{"formula": "InGaSe2", "sg": "No. 160", "case": "+4.5% [1-100] uniaxial strain", "xc": "rev-vdW-DF2", "strain energy [meV per atom]": 9.916, "stress along the uniaxial loading direction (positive for tension) [GPa]": 2.594}